DFT results

crystal; space group; functional; result
La4TiO4Se4; C2/m; DFT (r2SCAN); "m_e* along b 0.29 m_e; conduction-band effective mass 8° off the bc-plane normal 9.6 m_e"
SrCaFe2O5; Pna21; r²SCAN+U; "a-axis electron effective mass 7.1 m_e; m_e* along c 13 m_e"
K2BiInBr6; R3; r²SCAN+rVV10; "in-plane (ab) electron effective mass 0.93 m_e; m_e* along c 0.71 m_e"
K4Cd2SnGe; Amm2; DFT (r2SCAN); "a-axis electron effective mass 0.28 m_e; m_e* along b 0.66 m_e; m_e* along c 1.8 m_e"
Tl3Ca2NpSe6; C2/m; r²SCAN+rVV10; "m_e* along b 3.2 m_e; m_e* at 3° from a 5.5 m_e; electron mass 3° off the ab-plane normal 11 m_e"
K8H3Br4Cl; R-3m; r²SCAN+rVV10; "in-plane (ab) electron effective mass 0.61 m_e; m_e* along c 0.57 m_e"
PtGaF6; P-1; DFT (r2SCAN); "electron effective mass along an axis tilted 7 degrees from [01−1] 2.7 m_e; electron effective mass along an axis tilted 4 degrees from [011] 4.5 m_e; conduction-band effective mass 3° off the bc-plane normal 34 m_e"
C7H6N4O2; P21/c; r²SCAN+rVV10; "a-axis electron effective mass 0.96 m_e; m_e* along b 2.0 m_e; effective mass of electrons along the ab-plane normal 7.9 m_e"
AgAlI4; I-4; r²SCAN+rVV10; "in-plane (ab) electron effective mass 0.35 m_e; m_e* along c 0.41 m_e"
CsYGeCl6; P312; r²SCAN+rVV10; "in-plane (ab) electron effective mass 2.0 m_e; m_e* along c 2.9 m_e"
Bi3O2Se3; I4/mmm; r²SCAN+rVV10; in-plane (ab) electron effective mass 0.15 m_e
Y3TiO5(OH)3; P21/m; DFT (r2SCAN); "a-axis electron effective mass 4.0 m_e; m_e* along b 4.1 m_e"
Ca3Er2PuN6; C2/m; DFT (r2SCAN); "m_e* along b 4.4 m_e; electron mass 4° off the ab-plane normal 5.6 m_e; m_e* at 4° from a 10 m_e"
MgNi3F8; R-3m; r²SCAN+U+rVV10; "in-plane (ab) electron effective mass 8.3 m_e; m_e* along c 8.3 m_e"
AgN2HO6; C2/c; r²SCAN+rVV10; "conduction-band effective mass 13° off the bc-plane normal 3.6 m_e; m_e* along b 7.1 m_e; electron effective mass in a direction tilted 13 degrees from the c axis 19 m_e"
CsNaLaF5; C2/c; DFT (r2SCAN); "electron effective mass along an axis tilted 10 degrees from [10−1] 0.55 m_e; electron mass transverse to that direction 0.63 m_e"
K4ThO4; C2/m; DFT (r2SCAN); "m_e* along b 0.75 m_e; conduction-band effective mass 8° off the bc-plane normal 0.83 m_e; electron effective mass in a direction tilted 8 degrees from the c axis 0.89 m_e"
FeThF6; I4/mmm; r²SCAN+U; "in-plane (ab) electron effective mass 3.1 m_e; m_e* along c 3.0 m_e"
KCdScCl6; P-31c; r²SCAN+rVV10; in-plane (ab) electron effective mass 2.8 m_e
K2HgSn; Cmcm; DFT (r2SCAN); "m_e* along c 0.49 m_e; a-axis electron effective mass 0.51 m_e; m_e* along b 1.4 m_e"
MgInAlO4; P4122; DFT (r2SCAN); "in-plane (ab) electron effective mass 0.34 m_e; m_e* along c 0.36 m_e"
Rb3NpF6; P21/c; DFT (r2SCAN); "electron mass 7° off the ab-plane normal 0.51 m_e; m_e* at 7° from a 0.54 m_e; m_e* along b 0.55 m_e"
KNaS2; P-62m; r²SCAN+rVV10; "in-plane (ab) electron effective mass 5.6 m_e; m_e* along c 0.20 m_e"
K2YGaCl6; R3; r²SCAN+rVV10; "in-plane (ab) electron effective mass 1.6 m_e; m_e* along c 1.2 m_e"
BaLaBiO4; Imma; DFT (r2SCAN); "a-axis electron effective mass 0.37 m_e; m_e* along b 1.1 m_e; m_e* along c 4.2 m_e"
Sr2ZnPoO6; C2/m; DFT (r2SCAN); "m_e* along b 0.41 m_e; conduction-band effective mass 6° off the bc-plane normal 0.50 m_e; electron effective mass in a direction tilted 6 degrees from the c axis 0.57 m_e"
olivine MgNiSiO4; -; r²SCAN+U; "m_e* along b 6.1 m_e; a-axis electron effective mass 49 m_e"
EuBrCl; Pnma; r²SCAN+rVV10; "a-axis electron effective mass 0.58 m_e; m_e* along b 0.63 m_e; m_e* along c 0.64 m_e"
In3ThCl7; Cm; r²SCAN+rVV10; "m_e* along b 0.41 m_e; effective mass of electrons along the ab-plane normal 2.1 m_e; a-axis electron effective mass 3.0 m_e"
Ag2CdSiTe3Se; Cm; r²SCAN+rVV10; "conduction-band effective mass 2° off the bc-plane normal 0.11 m_e; m_e* along b 0.11 m_e; electron effective mass in a direction tilted 2 degrees from the c axis 0.14 m_e"
CaSO3; Ama2; DFT (r2SCAN); "m_e* along c 1.5 m_e; a-axis electron effective mass 2.6 m_e; m_e* along b 4.2 m_e"
Mn4Te3Se; P-6m2; DFT (r2SCAN); "in-plane (ab) electron effective mass 0.63 m_e; m_e* along c 4.8 m_e"